| crystal | space group | case | lab value | method | remark | result |
|---|---|---|---|---|---|---|
| L10 AuCu | P4/mmm | (110) surface, 4.0 Å film | - | LDA | - | density of states within about 0.2 eV of the Fermi level 0.333 states/eV per atom |
| trigonal ordered Sc<sub>0.5</sub>Al<sub>0.5</sub>N | P3m1, trigonal | neutral missing Sc atom (V<sub>Sc</sub>), 36-atom simulation cell | - | PBE | - | mean outward shift of the defect site's first shell of neighbours 0.042 Å; largest shift of a host atom 0.248 Å |
| rhombohedral Bi<sub>2</sub>Te<sub>3</sub> (bismuth telluride) | R-3m, rhombohedral | atomically thin sheet, 2-layer | - | PBE+D3(BJ) | - | cleavage energy 0.46 J/m2 |
| orthorhombic ordered RuP<sub>0.5</sub>As<sub>0.5</sub>(010) surface | Pmc2<sub>1</sub>, orthorhombic | 13.0-Å-thick slab | - | PBE | - | density of states within about 0.2 eV of the Fermi level 0.530 states/eV per atom |
| trigonal Ge<sub>2</sub>SiC | P3m1, trigonal | - | - | PBE | - | volume 17.0 Å³/atom |
| tetragonal V<sub>2</sub>N (divanadium nitride) | I4<sub>1</sub>/amd, tetragonal | (110) surface, 4.2-Å-thick slab | - | WC | doubtful: it includes the strain energy of another functional's geometry | surface energy 3.09 J/m2 |
| orthorhombic Hf<sub>2</sub>ZrNbO<sub>8</sub> | Amm2, orthorhombic | neutral missing Hf atom (V<sub>Hf</sub>), supercell size: 24 atoms, reference: pure elements | - | PBEsol | - | defect formation energy 9.17 eV |
| wurtzite indium arsenide(10-10) surface | - | 7.6-Å-thick slab | InAs (F-43m): ionisation energy = 5.42 eV | RPBE | - | ionization energy 4.76 eV |
| InAlBi2 | R-3m | (11-20) surface, 4.3 Å film | - | rev-vdW-DF2 | - | electron affinity 4.37 eV |
| trigonal K<sub>2</sub>NaNb<sub>3</sub>O<sub>9</sub> | P3m1, trigonal | - | - | PBE0@PBE | - | computed band gap 4.93 eV |
| Li2MnO2F | Cc | (010) surface, 4.4 Å film | - | MS2 | doubtful: it includes the strain energy of another functional's geometry | surface energy 1.37 J/m2 |
| monoclinic Si<sub>2</sub>CO<sub>6</sub> | C2, monoclinic | neutral H interstitial defect (H<sub>i</sub>), 36-atom simulation cell | - | RPBE | - | net spin moment of the cell 1 μB; largest spin moment on one atom 0.282 μB |
| MgGe2O5 | P-1 | - | - | r2SCAN | doubtful | hole mass (harmonic mean over directions) 2.918 m_e |
| monoclinic Mn<sub>2</sub>AlSb(001) surface | P2<sub>1</sub>, monoclinic | 4.9-Å-thick slab | - | revPBE | - | work function 4.04 eV |
| Sb3As5 | R3m | - | - | PBE | - | volume 26.0 Å³/atom |
| B2 CoFe(110) surface | - | 10.0-Å-thick slab | - | r2SCAN | - | net moment 2.37 μB/atom |